crystal & case & functional & result \\
\hline
gaseous SbCl2(OH) & - & PBE0-D3(BJ) & R(Sb-Cl), central atom-ligand 2.347 Å; R(Sb-O), central atom-ligand 1.932 Å; IAO charge on the central Sb 1.23 e; atoms-in-molecules (AIM) charge of the central Sb atom 1.73 e \\
gaseous SbCl2(NCO)⁺ & doublet, cation of: dichloro(isocyanato)antimony & ωB97X-D3(BJ) & r(Sb-Cl) (center to ligand) 2.244 Å; Sb–N distance 1.945 Å; θ(Cl–Sb–Cl) 107 deg; smallest Cl–Sb–N valence angle 103 deg; largest Cl–Sb–N bond angle 107 deg \\
gaseous SbCl2⁺ & singlet, cation of: antimony dichloride & ωB97X-D3(BJ) & r(Sb-Cl) (center to ligand) 2.237 Å; θ(Cl–Sb–Cl) 100 deg \\